DFT results

IrSi3BP4 (P1)
functional: PBE
cell volume per atom: 15.8 Å³ per atom

BaLa2Th2O8 (R-3m, #166)
functional: r²SCAN
net magnetic moment μ: 0.00 μB/atom

LaBiFe2O6 (R-3, #148)
functional: r²SCAN+rVV10
maximum local magnetic moment: 3.79 μB
magnetization: 0.00 T
energy advantage of parallel spin alignment over the best alternative arrangement: -314 meV per magnetic atom

Ba2NdMoO6 (P-1)
functional: r²SCAN+U
remark: 4f moments left out
net magnetic moment μ: 0.00 μB/atom

LiWF4 (Cmmm, #65)
functional: r²SCAN+U
calculated density: 6.10 g/cc

K2TeCl6 (potassium hexachlorotellurate) (P2_1/c, #14)
functional: HSEsol
calculated band gap Eg: 3.61 eV

Li5Ga (P-3m1, #164)
functional: PBE
calculated density: 1.71 g/cc
cohesive energy (E_coh): 1.93 eV per atom
density of states at the Fermi energy: 0.43 per eV per atom

rock-salt barium oxide (Fm-3m, #225)
functional: derived from G0W0@HSE06
G₀W₀ quasiparticle gap opening relative to HSE06: 0.98 eV

3.65 Å phase (MgSi(OH)6) (P2_1, #4)
functional: r²SCAN
cell volume per atom: 6.9 Å³ per atom

FeGaIrO6 (Cmmm, #65)
functional: r²SCAN+U
formation energy per atom: -1.40 eV per atom

LiPO2F2 (lithium difluorophosphate) (C2/m, #12)
functional: rev-vdW-DF2
calculated ΔE (lowest direct gap − fundamental gap, free-standing 1L): 0.00 eV
isolated-layer ionization energy IE (work function if metallic): 8.21 eV
vacuum level offset ΔE_vac between the two sides of an isolated layer: 0.00 eV
calculated bandgap difference ΔEg (isolated layer minus bulk crystal): 0.25 eV
total magnetic moment per area of an isolated single layer: 0 μB per nm²

Ba2Bi3 (Immm)
functional: PBE
formation energy per atom: -0.79 eV per atom

Ta2ReCo (Fm-3m, #225)
functional: r²SCAN
net magnetic moment μ: 0.42 μB/atom

ReFeB (Pnma, #62)
functional: PBE
modulus of rigidity: 160 GPa
E: 416 GPa

CaAl2Sn2 (P-3m1, #164)
functional: r²SCAN
calculated density: 4.19 g/cc
energy relative to competing phases: 49 meV/atom
cohesive energy (E_coh): 3.44 eV per atom
density of states at the Fermi energy: 0.14 per eV per atom

FeSi2 (P4/mmm)
functional: r²SCAN+rVV10
formation energy per atom: -0.24 eV per atom
measured: formation enthalpy = -77.8 kJ/mol, or -0.269 eV/atom (tetragonal)